First-principles data

At the SevenNet-0 (machine-learned potential) level, tetragonal BaZnAsF (P4/nmm) shows a formation enthalpy of -1.91 eV per atom.
At the LDA level, Ga6O (R-3m) shows a formation enthalpy of -0.34 eV per atom.
According to PBE, tetragonal HfTaN2 (P4/nmm) has a formation enthalpy of -1.24 eV per atom.
At the r²SCAN level, BaCaRu2O6 (Imm2) (remark: doubtful: it includes the strain energy of another functional's geometry) shows a formation enthalpy of -1.98 eV per atom.
At the PBE level, rhombohedral ordered Hg0.5Zn0.5S0.5Te0.5 (R3m) shows a formation enthalpy of -0.30 eV per atom.
At the MACE-MPA-0 (machine-learned potential) level, monoclinic TaNSe (P21/c) shows a formation enthalpy of -0.73 eV per atom.
Measurements on SiC (phase not stated) find a formation enthalpy of -15 kcal/mol (298 K). According to PET-OMat-S (machine-learned potential), 8H-carborundum has a formation enthalpy of -0.26 eV per atom.
At the LDA level, trigonal ordered ScIn0.5Ga0.5O3 (P-3m1) shows a formation enthalpy of -2.84 eV per atom.